Simulation summary

Ga5AlP2As4 [R3]
functional: DFT (r2SCAN)
lowest optical phonon at the zone centre (negative if imaginary): 68.65 cm⁻¹

Zr4RuCu [Cmmm]
functional: MACE-MPA-0 (machine-learned potential)
lowest optical phonon at the zone centre (negative if imaginary): 78.99 cm⁻¹

Zn5SSe3Te [R3m]
functional: Stillinger-Weber (force field)
lowest optical phonon at the zone centre (negative if imaginary): 42.92 cm⁻¹

ZnSe [P3m1], biaxial ε∥ = +3%, (0001) plane
functional: DFT (r2SCAN)
lowest optical phonon at the zone centre (negative if imaginary): 26.60 cm⁻¹
mean electronic relative permittivity: 6.422
long-wavelength refractive index (mean over directions): 2.534
experimental value: unstrained ZnSe (F-43m): electronic permittivity 5.7, refractive index 2.42 (infrared)